DFT results

With transition-state theory on RPBE//r²SCAN+rVV10, we obtain for the etch step (*N)SiF3 + HCl(g) + NH3(g) → *NH + NH3(g) + SiClF3(g) (HCl breaking the last Si-N back bond, with NH3 as the proton's relay; once the site has reacted with 2 HF) on β-Si₃N₄(0001) slab capped with 6.0 NH₂/nm² and 6.0 NH/nm² (cell area 1.50 nm²) (remark: r2SCAN+rVV10 missed its lab check on barriers; a higher saddle may lie on the way; a proton is already shared or passed in the adsorbed state) a base-10 logarithm of the first-order rate constant in s⁻¹ for reaction of the adsorbed reactant at 25 °C of -10.3, a base-10 logarithm of the first-order rate constant in s⁻¹ for reaction of the adsorbed reactant at 250 °C of -0.6 and a base-10 logarithm of the first-order rate constant in s⁻¹ for reaction of the adsorbed reactant at 600 °C of 4.6.

Calculations on the reaction O-Si(SiCl3)Cl2* + H2O + NH3 → O-Si(SiCl3)Cl(OH)* + NH3·HCl (co-reactant's ligand exchange; following O-H* + Si2Cl6 → O-Si(SiCl3)Cl2* + HCl; the grafted Si is bonded to one O of the surface; SiCl3 = trichlorosilyl) on α-cristobalite SiO2(101) with 4.9 single silanols per nm² (1.63 nm² cell) with transition-state theory on r²SCAN+rVV10 (remark: this method missed its lab check on barriers; the products lie above the transition state) yield a log10 of the first-order rate constant in s⁻¹ for barrier crossing from the adsorbed state at 100 °C of 9.8, a log10 of the first-order rate constant in s⁻¹ for barrier crossing from the adsorbed state at 200 °C of 10.3, a log10 of the first-order rate constant in s⁻¹ for barrier crossing from the adsorbed state at 300 °C of 10.7 and a log10 of the first-order rate constant in s⁻¹ for barrier crossing from the adsorbed state at 400 °C of 10.9.

Calculations on the etch step (*Si)3Si(OH) + HF(g) + H2O(g) → (*Si)3SiF + H2O(g) + H2O(g) (HF replacing OH, with H2O as the proton's relay) on Si(111), with one OH on each top Si atom (1.15 nm² cell) with transition-state theory on RPBE//r²SCAN+rVV10 (remark: r2SCAN+rVV10 missed its lab check on barriers; a higher saddle may lie on the way) yield a base-10 logarithm of the first-order rate constant in s⁻¹ for reaction of the adsorbed reactant at 25 °C of -6.6, a base-10 logarithm of the first-order rate constant in s⁻¹ for reaction of the adsorbed reactant at 250 °C of 1.7 and a base-10 logarithm of the first-order rate constant in s⁻¹ for reaction of the adsorbed reactant at 600 °C of 6.1.

With transition-state theory on HSE06-D3(BJ)//r²SCAN+rVV10, we obtain for the reaction O-H* + O-AlCl2* → (O)2AlCl* + HCl (later ligand exchange; following O-H* + AlCl3 → O-AlCl2* + HCl; the grafted Al is bonded to one O and two OH of the surface) on hydroxylated α-Al₂O₃(0001) with 15.3 bridging OH/nm² (1.37 nm² supercell) (remark: r2SCAN+rVV10 missed its lab check on barriers; the products lie above the transition state) a base-10 logarithm of the barrier-crossing rate constant in s⁻¹ at 100 °C of 6.5, a base-10 logarithm of the barrier-crossing rate constant in s⁻¹ at 200 °C of 7.8, a base-10 logarithm of the barrier-crossing rate constant in s⁻¹ at 300 °C of 8.6 and a base-10 logarithm of the barrier-crossing rate constant in s⁻¹ at 400 °C of 9.2.